[PBEsol] CuRe2Co3Si3 in Amm2 (remark: doubtful: the cell and its end members may not have kept one structure): E_mix (ref. ReCoSi and CuCoSi, both P-62m) = 80.74 meV/atom